Simulation summary

DFT-PBEsol run on TaWAs2 [Pmm2, no. 25], -3.6% biaxial strain parallel to (100), zero out-of-plane strain finished: mean density of states in a window of roughly ±0.2 eV centred on EF = 0.365 states/eV per atom, average vF = 4.642 10⁵ m/s, strain energy Es = 74.89 meV per atom, mean in-plane stress σ∥ (positive = tensile) = -22.04 GPa
rSCAN run on L12 AuCu3 finished: mean density of states in a window of roughly ±0.2 eV centred on EF = 0.251 states/eV per atom, average vF = 9.177 10⁵ m/s
DFT-PBEsol run on LiCuBr2 [P4/mmm, no. 123] finished: cell volume per atom = 18.8 Å³ per atom
TPSS run on Ni2Ge [P63/mmc, no. 194], pressure: 6 GPa finished: mean density of states in a window of roughly ±0.2 eV centred on EF = 0.585 states/eV per atom
DFT-PBEsol run on La2ScAlO6 [P4/mmm] finished: electron band mass = 0.59 mₑ
SevenNet-l3i5+D3(BJ) (machine-learned potential) run on BiSbO4 [P21/c, no. 14], -4.5% biaxial strain parallel to (001), zero out-of-plane strain finished: strain energy Es = 38.01 meV per atom, mean in-plane stress σ∥ (positive = tensile) = -9.337 GPa
DFT-PBE run on LaScAl2O6 [P21/c] finished: crystal density = 4.498 g/cm3, mean nearest-neighbor separation = 1.876 Å, lattice constant a = 8.879 Å, lattice parameter b = 5.251 Å, cell length c = 5.313 Å, β angle of the conventional unit cell = 95.80 deg
rigid-ion Morse (force field) run on SrCaZr2O6 [P4/mmm, no. 123] finished: cell volume per atom = 14.2 Å³ per atom
MACE-MPA-0 (machine-learned potential) run on Cu6SeS5 [P3m1, no. 156], pressure: 1.5 GPa finished: cell volume per atom = 17.3 Å³ per atom
PBE+D3(BJ) run on Sb8Te3Se9 [Pm], +1% uniaxial strain along [010], other dimensions held finished: strain energy Es = 0.597 meV per atom, σ_uniaxial (tensile > 0) = 0.732 GPa
rev-vdW-DF2 run on PtMoSeTe3, 2D sheet finished: mean density of states in a window of roughly ±0.2 eV centred on EF = 0.839 states/eV per atom
PBE+D3(BJ) run on WMoS3Se [Cm, no. 8], +3% biaxial strain parallel to (100) finished: cell volume per atom = 18.6 Å³ per atom
DFT-PBE run on hcp Ag [P63/mmc, no. 194], -3.6% biaxial strain parallel to (0001), zero out-of-plane strain finished: mean density of states in a window of roughly ±0.2 eV centred on EF = 0.285 states/eV per atom, average vF = 13.36 10⁵ m/s, mean in-plane stress σ∥ (positive = tensile) = -10.06 GPa
DFT (r2SCAN) run on YCuOS [Pmm2, no. 25], +1.6% biaxial strain parallel to (001) finished: cell volume per atom = 17.3 Å³ per atom
HSEsol run on perovskite RbMnF3 finished: calculated VBM–CBM gap = 5.29 eV
rVV10 run on GaInNSb [P3m1, no. 156] finished: mean density of states in a window of roughly ±0.4 eV centred on EF = 0.284 states/eV per atom
PET-OMat-S (machine-learned potential) run on ordered Si0.5Ge0.5 [P63/mmc, no. 194] finished: VRH shear modulus G = 14.36 GPa, E_VRH = 39.84 GPa, total energy with respect to the P3m1 structure = 363.1 meV per atom, Poisson's ratio from the Hill-averaged bulk and shear moduli = 0.387, polycrystalline longitudinal sound velocity = 4.144 km s⁻¹, polycrystalline transverse sound velocity = 1.778 km s⁻¹
SevenNet-l3i5 (machine-learned potential) run on K4CdP2 [R-3m, no. 166], uniaxial [11-20] strain of +1.6%, laterally clamped finished: strain energy Es = 0.878 meV per atom, σ_uniaxial (tensile > 0) = 0.468 GPa
DFT-PBEsol run on Nb2MoReSeS7, 2D sheet, in-plane strain: +1.5%, biaxial finished: mean density of states in a window of roughly ±0.2 eV centred on EF = 0.271 states/eV per atom, strain energy Es = 6.094 meV per atom, average in-plane stress σ2D (+ tensile, − compressive) = 2.185 N/m
MS2 run on rock-salt ThC [Fm-3m] finished: cell volume per atom = 18.7 Å³ per atom
HSE06@PBE run on R-Nb2O5 [C2/m, no. 12], +2% biaxial strain parallel to (001), zero out-of-plane strain (remark: doubtful: the result may owe much to the strain of another method's geometry) finished: calculated VBM–CBM gap = 4.27 eV [experiment: Nb2O5 (phase not stated): band gap = 3.4 eV (n-type)]
RPBE run on MoS2, 2D sheet finished: ionisation energy = 5.82 eV
MACE-MPA-0 (machine-learned potential) run on Sr2HfGeO6 [Fm-3m] finished: cell volume per atom = 12.6 Å³ per atom
DFT-PBE run on CdMnS2 [R3m, no. 160] (remark: not the ground state) finished: largest local spin magnetic moment μ_spin = 4.327 μB
DFT-PBEsol run on AuAgCl2 [R3m, no. 160] (remark: without LO-TO splitting) finished: highest Γ-point phonon frequency = 171 cm^-1
hybrid DFT (HSE06) run on Al8Te2Se5S [Pm, no. 6], using the Ga8Te2Se5S cell parameters finished: calculated direct gap Eg,dir = 1.423 eV
DFT (LDA) run on CdCl2 [R-3m, no. 166], sheared by +1.5% between the [0001] and [1-100] axes finished: min. optical phonon freq. at Γ (imag. as negative) = 143.3 cm^-1
PET-OMAD-S (machine-learned potential) run on In3B4As3Sb4 [R3m, no. 160] finished: incompressibility = 69 GPa
DFT-PBEsol run on AgZn2Sn [F-43m, no. 216] finished: formation energy from the elements = 0.17 eV per atom
DFT-PBEsol run on Ba3GeS4 [Pm-3m, no. 221] finished: cell volume per atom = 29.5 Å³ per atom
optB86b-vdW+U run on RbNiP3O9 [R3, no. 146] finished: largest local spin magnetic moment μ_spin = 1.823 μB
Stillinger-Weber (force field) run on CdZnSSe [Pmm2, no. 25] finished: cell volume per atom = 23.8 Å³ per atom